Computed values

Task: estimate the r²SCAN result for BaNiRhSb₂ in I4̄m2.
Answer: imaginary dielectric function ε2 (interband only) at 3 eV 5.9 and imaginary dielectric function ε2 (interband only) at 5 eV 7.0

Q: What does r²SCAN give for Sc6NiSn2 in P-62m?
A: The density of states at the Fermi level is 0.66 per eV per atom.

Q: What does r²SCAN give for Ti4NbNi4P4 in I4/m?
A: The unscreened Drude plasma energy is 2.77 eV, the minimum unscreened ħω_p over polarizations is 2.58 eV, the energy of the lowest-lying plasmon is 20.76 eV, the percentage of solar radiation absorbed by an opaque slab is 46 %, the visible light transmittance of a 10 nm film is 25 % and the hyperbolic bandwidth is 0.00 eV.

Task: estimate the r²SCAN result for AgGeF₅ in C2/c.
Answer: ⟨V_Bader⟩(Ag) 20.3 Å3, ⟨V_Bader⟩(Ge) 5.5 Å3 and ⟨V_Bader⟩(F) 14.6 Å3